First-principles data

compound	symmetry	system	method	frequency below which heat is carried in 100 nm grains (50%) [cm-1]	frequency below which heat is carried in 100 nm grains (90%) [cm-1]
CrON	#12	at 600 kelvin	r2SCAN	187	362